DFT results

[r2SCAN] Ni-Au-Zn compound Ni₂AuZn₈ (C2/m): width of the photon-energy range with hyperbolic dispersion = 0.00 eV, mean ε2 over 800–2500 nm (interband only, no Drude term) = 35
[r2SCAN] Mg-Au-In compound MgAuIn (P6̄2m): width of the photon-energy range with hyperbolic dispersion = 0.00 eV, mean ε2 over 800–2500 nm (interband only, no Drude term) = 61
[r2SCAN] Ni-Zn-Al compound Ni₂ZnAl₂ (P4/mbm): width of the photon-energy range with hyperbolic dispersion = 0.00 eV, mean ε2 over 800–2500 nm (interband only, no Drude term) = 24
[r2SCAN] Sc-Mn-Cu-Ga compound ScMnCu₄Ga₂ (P4/mmm): width of the photon-energy range with hyperbolic dispersion = 0.00 eV, mean ε2 over 800–2500 nm (interband only, no Drude term) = 26
[r2SCAN+rVV10] lithium scandium telluride (LiSc₂Te₃) (Immm): width of the photon-energy range with hyperbolic dispersion = 0.02 eV, mean ε2 over 800–2500 nm (interband only, no Drude term) = 2.9
[r2SCAN] Ca-Pd-Bi compound CaPd₆Bi₂ (P3̄m1): width of the photon-energy range with hyperbolic dispersion = 0.00 eV, mean ε2 over 800–2500 nm (interband only, no Drude term) = 28
[r2SCAN] Ni-Ru-Rh compound NiRuRh (Imm2): width of the photon-energy range with hyperbolic dispersion = 0.00 eV, mean ε2 over 800–2500 nm (interband only, no Drude term) = 115
[r2SCAN] erbium cobalt silicide (ErCo₃Si₂) (Imma): width of the photon-energy range with hyperbolic dispersion = 0.00 eV, mean ε2 over 800–2500 nm (interband only, no Drude term) = 35